Calculated properties

| Crystal | Symmetry | Case | Theory | Remark | Result | measured |
|---|---|---|---|---|---|---|
| Mg<sub>3</sub>Au | - | film, in (0001) orientation,, roughly 8 Å in thickness, outermost Mg sites occupied by Mn | LDA | - | electronic DOS in a window of about ±0.2 eV centered on the Fermi energy 0.528 states/eV per atom; near-E<sub>F</sub> spin polarization -6.56 %; maximum local spin moment 3.905 μ_B | - |
| WTaSi<sub>4</sub> (100) surface | Cmmm | 6.9 Å thin film | PBE | - | workfunction 4.25 eV | - |
| A15 trichromium silicide | - | - | r2SCAN | doubtful: it includes the strain energy of another functional's geometry | heat of formation -0.14 eV atom⁻¹ | formation enthalpy = -141.5 kJ/mol (298 K) |
| θ-tantalum nitride | - | substitutional O on the N site, 5.56% O substitution | PBEsol | - | lattice parameter a 2.925 Å; lattice parameter c 2.877 Å; mean distance between the dopant and its 6 nearest neighbours 2.242 Å; relative change in volume per atom 0.087 % | - |
| NaLiNb2O6 | R3 | F substituting for O (3-fold site), 1 in 24 | SevenNet-0 (machine-learned potential) | - | ΔE<sub>sub</sub> -0.77 eV | - |
| IrNi<sub>2</sub>Au (110) surface | Pmmm | 8.7 Å thin film | LDA | doubtful: it includes the strain energy of another functional's geometry | surface energy γ 2.43 J/m² | - |
| HfZr<sub>4</sub>C<sub>2</sub>N<sub>3</sub> | C2/m | - | revTPSS | - | electronic DOS in a window of about ±0.4 eV centered on the Fermi energy 0.257 states/eV per atom | - |
| W4SeS7 | - | neutral S vacancy (site 1 of 3) in a sheet, 36-atom cell | PBEsol | doubtful | CBM depth below vacuum 4.44 eV | - |
| cubic barium fluoride | - | neutral F vacancy, 24-site supercell | PBEsol | - | total magnetization of the cell 1 μ_B; maximum local spin moment 0.048 μ_B | - |
| LiF (lithium fluoride) | - | - | r2SCAN | - | ε(0) 8.5 | static permittivity = 9 (cubic) |
| ZnCd3S4 | P-43m | neutral Zn vacancy, 32-atom cell, from the pure elements | MACE-MPA-0 (machine-learned potential) | - | defect formation energy 2.83 eV | - |
| NbWS<sub>3</sub>Se | C2/m | ultrathin sheet, number of layers: 1 | PBE+D3(BJ) | - | electronic DOS in a window of about ±0.2 eV centered on the Fermi energy 0.564 states/eV per atom | - |
| Pd (palladium) | - | (001)-oriented surface, 7.8 Å thin film | PBEsol | - | electronic DOS in a window of about ±0.2 eV centered on the Fermi energy 2.133 states/eV per atom | - |
| Sb<sub>2</sub>Te<sub>3</sub> (antimony telluride) | - | substitutional Si on the Sb site in a sheet, 5.56% Si substitution | HSE06 | - | VBM depth below vacuum 5.19 eV | - |
| Si5C | P3m1 | (11-20) surface, 5.4 Å film | PW91 | doubtful: it includes the strain energy of another functional's geometry | surface energy γ 0.91 J/m² | - |
| ordered TiGe<sub>0.5</sub>Si<sub>1.5</sub> | P2/c | - | PET-OMat-S (machine-learned potential) | - | heat of formation -0.51 eV atom⁻¹ | - |